First-principles data

Compound	Theory	Electronic density of states near the Fermi level (within about 0.2 eV) [states/eV per atom]	Average vF [10⁵ m/s]	Hill shear modulus [GPa]	Isotropic Young's modulus in the Voigt–Reuss–Hill (VRH) scheme [GPa]	C11 [GPa]	C12 [GPa]	measured
fcc ruthenium metal	GGA-PBE	1.101	6.757	184.4	460.7	470.8	223.9	Ru (hcp, P63/mmc): shear modulus 173 GPa, Young's modulus 431.49 GPa